Computed values

compound & space group & case & functional & position of the highest filled 4f level by r2SCAN+U [eV] & position of the lowest empty 4f level by r2SCAN+U [eV] \\
\hline
Gd3Y13O23 & P1 & U: 5, valence: 3 & r2SCAN+U, with Gd³⁺ and U = 5 eV & -7.8 & 3.9 \\